Calculated properties

With GFN1-xTB (tight binding), we obtain for Nb$_{2}$S (space group P4/nmm, #129) (+2% uniaxial strain parallel to [110]) (remark: doubtful: it relaxed to a cell whose proportions differ from the given one's by over 8%) a V/N of 17.1 Å3/atom.

Calculations on AuY$_{2}$LiO$_{2}$Te$_{2}$ (space group P$\bar{4}$m2, #115) (+2.4% uniaxial strain parallel to [100]) with OFR2 yield a V/N of 19.4 Å3/atom.

Calculations on TaLaBa$_{2}$O$_{6}$ (space group R$\bar{3}$, #148) with r2SCAN yield a V/N of 16.2 Å3/atom.

With r2SCAN, we obtain for In$_{2}$AgNi (space group P$\bar{3}$m1, #164) a V/N of 20.0 Å3/atom.

With HISS, we obtain for CuAg$_{2}$Pt (space group Cmmm, #65) a V/N of 15.6 Å3/atom.

Calculations on PdNaCsH$_{2}$ (space group I4mm, #107) with r2SCAN yield a V/N of 22.6 Å3/atom.

With r2SCAN+rVV10, we obtain for NbRu3 (space group R-3m) a V/N of 14.4 Å3/atom.

With HISS, we obtain for GaCoSr (space group P4/nmm, #129) a V/N of 23.3 Å3/atom.